Calculated properties

With HSE06 (partly with r2SCAN force constants) + T-matrix and Boltzmann transport, we obtain for B replacing Zr in monoclinic zirconium oxide in P2_1/c (charge -1, B relaxed off the site, like an interstitial beside a vacancy, no free-carrier scattering, 1e20 defects/cm³, averaged over directions) (remark: the same calculation in r2SCAN missed its lab check on dopants that give free carriers; the defect's scattering is probably a little low; the host's anharmonic force constants fit less well than usual) an added thermal resistivity at 300 K of 26 m K/kW.